{"compound": "GdMn2Si2", "space_group": "No. 139", "system": "biaxially strained by -0.8% in the (001) plane", "method": "DFT-PBEsol", "average volume per atom [Å³ per atom]": 15.1}
{"compound": "YZnAl", "space_group": "P63/mmc", "system": "-2.4% biaxial strain in the (0001) plane", "method": "SevenNet-0 (machine-learned potential)", "average volume per atom [Å³ per atom]": 20.5}